1. a-InGaZnO4 (cooling rate 270 K/ps), O atom (bonded to 3 In at 2.00 to 2.10 Å), non-defective cell, melt-quench realization 3: r2SCAN with semicore states (remark: such values missed their lab check; a learned potential made the glass) ¹⁷O NMR quadrupolar coupling parameter C_Q 6.13 MHz